Calculated properties

Calculations on *(CH3)2NNH2 → *CH3N(CH2)NH2 + *H on PF3*-precovered Mo(110), 3.6 PF3* nm⁻² (slab cell with a surface area of 1.12 nm²) with harmonic transition-state theory on rev-vdW-DF2 (remark: this method missed its lab check on clean surfaces' barriers; any barrier to entering the layer is left out; may be too fast, as any rise to the separated fragments isn't counted) yield a decadic logarithm of the reactive sticking coefficient at 300 °C in the absence of blocking by the layer of 0.0. Calculations on Ir diffusion along the (11-21)[1-100] symmetric tilt grain boundary in hcp Ru with GGA-PBEsol (remark: the same calculation in r2SCAN missed its lab check) yield a Q = E_f + Em along [1-100] (E_f = 0 if no defect must form) of 3.58 eV, a Q = E_f + Em along [11-2-6] (E_f = 0 if no defect must form) of 3.59 eV, a minimum activation energy over directions, referenced to bulk diffusion of -2.12 eV and a Qgb − Qv + E_seg (minimum over directions, E_seg < 0 for segregation) of -2.12 eV. With r²SCAN, we obtain for S_O in rutile SnO2 (M_tot = 1 μ_B at q = +1, M_tot = 0 μ_B at q = 0) (remark: one charge is never the lowest (negative U); such energies were too low in their lab check) a vertical emission energy for radiative electron capture at charge state +1 of 0.66 eV and a vertical photoionization energy for hole emission from charge state +1 of 1.12 eV. With optB88-vdW//rev-vdW-DF2, we obtain for the reaction Hf(CH3O)(MeCp)(CH3)* → Hf(CH3O)(MeCp)* + CH3* on Si-terminated HfSi(210) (axes b < c < a) (remark: the same calculation in rev-vdW-DF2 missed its lab check) an ETS − EIS, with the adsorbed reactant as initial state of 0.94 eV. Calculations on aqueous [Ta(C7H4O3)(OH)3(H2O)] (octahedral, singlet, ligand bound by 1 carboxyl O and 1 phenolic O; ligand, in any protonation state: salicylate) with B3LYP-D4/C-PCM with 12 explicit outer waters yield a mean interatomic distance from Ta to the ligand's phenolic O of 2.033 angstrom, a mean tantalum–carboxyl oxygen bond length of 2.039 angstrom, a d_avg(Ta–OH) of 1.917 angstrom, an average Ta–OH₂ bond length of 2.241 angstrom, a number of solute–outer water hydrogen bonds with the solute as donor of 5 and a nHB accepted from outer-shell waters of 4. With PBEsol ΔSCF on r2SCAN+rVV10 geometries, we obtain for an N atom (in C6H18N3Ti; bonded to 2 C and Ti; one of 3 alike) of the adsorbed product of the step O-H* + Ti(NMe2)4 → O-Ti(NMe2)3* + HNMe2 on Si0.5Ge0.5(100), with OH on each dimer's Si and H on its Ge, on alternate sides of the row (coverage 0.82 per nm²) (remark: not checked against measurements; one random arrangement of the alloy; the product may have lower forms) a N 1s binding energy minus that of N bonded to 2 C and Ti in gas-phase Ti(NMe2)4 of -0.50 eV. Calculations on the reaction O-H* + AsCl3 → O-AsCl2* + HCl (first ligand exchange) on hydroxylated α-Al2O3(0001) with 15.3 bridging OH per nm² (A_cell = 1.37 nm²) with transition-state theory on r2SCAN+rVV10 (remark: this method missed its lab check on barriers) yield a log10 of the reaction rate per free site (s⁻¹) from the gas phase at 1 Torr and 200 °C of 4.4, a log10 of the reaction rate per free site (s⁻¹) from the gas phase at 1 Torr and 300 °C of 3.7, a log10 of the reaction rate per free site (s⁻¹) from the gas phase at 1 Torr and 400 °C of 3.3, a log_10 k(100 °C) for barrier crossing by the adsorbed reactant (k in s⁻¹) of 6.8, a log_10 k(200 °C) for barrier crossing by the adsorbed reactant (k in s⁻¹) of 7.9 and a log_10 k(300 °C) for barrier crossing by the adsorbed reactant (k in s⁻¹) of 8.7. With GGA-PBEsol, we obtain for wurtzite GaN co-doped with Li (8.33% of cation sites) and Hf (16.7% of cation sites) (no applied stress, one quasirandom Ga36Hf8Li4N48 supercell, single-domain homogeneous reversal by way of the h-BN-type structure) (remark: not checked against measurements) a transition-state energy for polarization switching, relative to the initial polar state of 245.3 meV per formula unit, an energy of the polarization-reversed state with respect to the starting state, for a fixed dopant arrangement of 2.2 meV per formula unit and a Psp (half the switching charge along c) of 123.6 μC/cm2. Calculations on Cu on Nb's site in B-Nb2O5 (space group C2/c) with r²SCAN (remark: the spin is unsure) yield a number of singly occupied orbitals in the +1 charge state of 1, a number of singly occupied orbitals in the -2 charge state of 2, a number of singly occupied orbitals in the -3 charge state of 1, a number of singly occupied orbitals in the -4 charge state of 0.0, a m_loc(Cu), q = +1, PAW-sphere projection of -0.09 Bohr magnetons and a m_loc(Cu), q = -2, PAW-sphere projection of 1.00 Bohr magnetons. With r2SCAN with semicore states, we obtain for an O atom (bonded to 2 In and 1 Ga at 1.91 to 2.15 Å) in a-InGaZnO4 cooled at a rate of 3 × 10¹² K/s (melt-quench model no. 6, without defects) (remark: such values missed their lab check; a learned potential made the glass) a ¹⁷O quadrupolar coupling constant C_Q of 3.97 MHz. Calculations on the band of the up-and-down vibration of H bonded to three Ir (one mode per cell) at the reacting site after the step Ru(EtCp)2 → C14H17Ru* + H* (Ru(EtCp)2 dissociates at a C-H bond of an ethyl's CH3) on bare iridium (111) substrate (1.0 nm² per periodic cell) with GGA-PBEsol (remark: not checked against measurements; the product may have lower forms) yield an infrared intensity per cell for polarization perpendicular to the surface of 0.0 km/mol. With r²SCAN, we obtain for the (Hf_La + N_O) complex in A-type La2O3 (energetically preferred configuration in each charge state) (remark: its two charges lie on unlike sites or axes; not checked against measurements) a charge-state transition level (0/-1) referenced to the VBM of 4.14 eV, a pressure coefficient of the (0/-1) transition level relative to the valence band maximum of 1 meV/GPa and a pressure coefficient of EC − ε(0/-1) of 1 meV/GPa. With LAK on r2SCAN geometries, we obtain for an H atom (of a hydroxyl; nearest O at 0.993 and 2.55 Å; its O has Zn at 1.96 Å (which has 4 O), Zn at 2.00 Å (5 O), In at 2.20 Å (6 O); H at 1.54 Å) at two interstitial H from a split H2 (charge 0; as one H on metal and a hydroxyl; the metals nearest to either H are Zn at 1.6 Å, Zn at 2.4 Å, Zn at 2.4 Å, Zn at 2.5 Å and In at 2.6 Å) in amorphous In-Zn oxide (In:Zn = 1:2) (remark: such values missed their lab check, which had only other elements; a learned potential made the glass) a nuclear quadrupole coupling constant C_Q of ²H of 0.207 MHz and an electric field gradient asymmetry parameter of 0.07. With LAK on r2SCAN geometries, we obtain for an H atom (neighbours Ga at 1.60 Å (which has 3 O), Ga at 1.94 Å (4 O); nearest O at 2.40 and 2.60 Å) at an O vacancy with two H 3.4 and 5.8 Å away (charge +2; as one H on metal and a hydroxyl; the missing O was bonded to 2 Ga and 1 Zn; the metals nearest to the vacant site are Ga at 1.7 Å, Ga at 2.0 Å, Zn at 2.2 Å, Ga at 3.3 Å and Zn at 3.4 Å) in a-GaZnO (Ga:Zn = 2:1) (remark: such values missed their lab check, which had only other elements; a learned potential made the glass; includes a lasting rearrangement of the glass) a nuclear quadrupole coupling constant C_Q of ²H of 0.067 MHz and an electric field gradient asymmetry parameter of 0.33. Calculations on an O atom (bonded to 2 In and 1 Ga; 3.82 Å from the defect) at interstitial H (charge -1; as a hydroxyl; nearest metals Ga at 2.4 Å, Ga at 2.6 Å, Ga at 2.6 Å, In at 2.7 Å and In at 3.4 Å) in a-InGaO (In:Ga = 1:1) with LAK on r2SCAN geometries (remark: such values missed their lab check; a learned potential made the glass; metals trap two of the electrons, and in HSE06 such forms are almost never as stable as charge +1) yield a ¹⁷O quadrupolar coupling constant C_Q of 3.60 MHz. With r2SCAN+rVV10 on rev-vdW-DF2 geometries, we obtain for an ordered monolayer of the thiol C8H18S (R-SH → RS* + ½ H2, R = octyl) on clean NiAl(110) (Γ = 3.46 molecules nm⁻², 2/cell) (remark: not checked against measurements) a monolayer formation energy per molecule from the uncoated substrate and the vapor (negative values favorable) of -1.87 eV and a work function of the surface without the monolayer of 4.88 eV. With HSE06 ΔSCF on r2SCAN+rVV10 geometries, we obtain for a Cl atom (bonded to Al; accepting an H bond from N) of intact adsorbed AlMe2Cl on (0001) surface of β-Si3N4 with 6.0 F/nm² and 6.0 NH/nm² (surface coverage 0.67 nm⁻²) (remark: its lab check passed, but had no case like this) a Cl 2p3/2 binding energy (referenced to the vacuum level of the adsorbate-free surface, calibrated to one measured line) of 204.00 eV. With harmonic transition-state theory on optB88-vdW//rev-vdW-DF2, we obtain for the reaction Ru(C6H6)(chd)* → Ru(chd)* + C6H6* on Al-terminated RuAl(100) precovered with 1.2 chd per nm² (1.61 nm² cell, chd: 1,3-cyclohexadiene) (remark: the same calculation in rev-vdW-DF2 missed its lab check on clean surfaces' barriers; DFT didn't follow the whole path; may be too fast, as any rise to the separated fragments isn't counted) a log10(k1/s⁻¹), forward step, T = 200 °C of -0.8, a log10(k1/s⁻¹), forward step, T = 300 °C of 1.4, a log10(k1/s⁻¹), forward step, T = 400 °C of 2.9 and a decadic logarithm of the reactive sticking coefficient at 300 °C in the absence of blocking by the layer of -8.0. With r2SCAN ΔSCF on r2SCAN+rVV10 geometries, we obtain for a Br atom (bonded to Cu of the surface) of reacted HBr (split into Br (on Cu) and H (on O)) on bare Cu2O(111) (coverage 0.81 per nm²) (remark: not checked against measurements; another termination may be more stable; the surface is metastable, as it has a lower form; includes a rearrangement of the slab; other products may be lower) a Br 3d5/2 binding energy shift relative to Br bonded to H in gas-phase HBr of -3.83 eV, an initial-state contribution to the Br 3d5/2 core-level shift relative to Br bonded to H in gas-phase HBr of -0.81 eV and a Br 3d5/2 core-level shift minus its initial-state part, relative to Br bonded to H in gas-phase HBr of -3.02 eV. With G0W0@ωB97X-D3(BJ)//ωB97X-D3(BJ), we obtain for gaseous RuBr2 (name: ruthenium dibromide) (remark: not checked against measurements) an EB of occupied level 13 (numbered from the HOMO, degenerate levels grouped) of 23.8 eV. Calculations on the reaction Si-O + H2S → Si-SH + H-O of one molecule with one Si-O bond in La2Si2O7 (amorphous) (single reaction site chosen for low E_product, 1.58 Å bond, first shell of attacked Si: 4 O, of leaving O: 1 Si and 2 La, θ at O = 103° and 147° relative to the bond) with r2SCAN on r2SCAN+rVV10 geometries (remark: the same calculation in r2SCAN+rVV10 missed its lab check on reaction energies; a learned potential made the glass; other bonds change too; the search is unsure in glasses with a metal; the molecule falls apart with no barrier; the attacked bond doesn't fully break) yield a ΔE_rxn (vs. free molecule + empty glass, negative = favourable) of 1.03 eV. With r2SCAN on HSE06 geometries, we obtain for the (Ga_Si + Na_i) complex in low quartz (SiO2) (charge +1, spin 1/2, about C1 symmetry, nucleus: Si with 4 O at 1.60 to 1.62 Å, 3.68 Å from the atom with the most spin) (remark: HSE06, which gave the structure, may spread the hole too far) a local spin population from Voronoi analysis of -0.001 electrons. With LAK on r2SCAN geometries, we obtain for Zn-doped AlAs (F-43m, 6.8×10²⁰ cm⁻³, 3.12% of Al sites substituted) (periodic dopants in charge state q = 0, undoped lattice parameters from r2SCAN, w/o SOC) (remark: not checked against measurements) a ratio of doped to pristine band group velocity at the Fermi level, with supercell folding corrected for of 0.99, a band-unfolding weight on the Fermi surface of 81 %, a Zn band character at EF of 4.9 % and a replaced-atom character of the undoped band at the Fermi surface of 0.6 %. With r2SCAN-D4//ωB97X-D3(BJ), we obtain for the gas-phase ligand exchange Rh(acac)(cod) + AlI3 → Rh(cod)I + Al(acac)I2 (acac: acetylacetonate, cod: 1,5-cyclooctadiene) (remark: not checked against measurements; a far lower saddle may exist) an enthalpy of the singlet transition state for step 2 of 2 relative to the separated reactants at 298 K of -123.4 kJ/mol.